Ho₂NiSb₂ (P4̄m2), (001)-oriented surface by RPBE -> adsorption energy of atomic carbon at the GGA-RPBE level 3.74 eV, ΔE_CH$_{3}$* (RPBE) 1.22 eV, RPBE adsorption energy of C relative to that of CH$_{3}$ 2.52 eV
Cu$_{4}$Sm$_{3}$Ge$_{4}$(011) slab (Immm) by r2SCAN meta-GGA -> adsorption energy of intact H$_{2}$ (r²SCAN) -0.20 eV
[Ni(pz)2(SiF$_{6}$)] (pz = pyrazine) by r²SCAN-D4 geometry with van der Waals radii -> limiting pore aperture 3.25 Å
Ta$_{2}$BaO$_{6}$ (P$\bar{3}$1m) by r2SCAN meta-GGA -> V/N 16 Å3/atom
rock salt TiN by r2SCAN meta-GGA -> charge-current spin polarization P$_{j}$ (majority spin positive) 0.0 %
Si$_{2}$O$_{3}$Cl$_{2}$(0001) slab (P321) by band alignment in G0W0 (on r²SCAN's bands) -> G₀W₀ ionisation potential (IP) 10.80 eV, one-shot GW electron affinity at the most stable facet 1.18 eV
AlAs–GaAs alloy (40% GaAs) doped with Mg to 10^18 cm⁻³, grown at 520 °C, anion share 0.8 and a hydrogen partial pressure of 10^−3 bar, with a post-growth anneal at 350 °C by HSE (33% exact exchange) with Kumagai-Oba correction -> acceptor transition level relative to the VBM 0.0522 eV
AlPrH$_{6}$ (R$\bar{3}$m), H self-interstitial (H$_{\mathrm{i}}$) by the study of a defect (r²SCAN, against HSE06's band edges) -> mid-gap defect formation energy in the most favourable chemical-potential limit 0.65 eV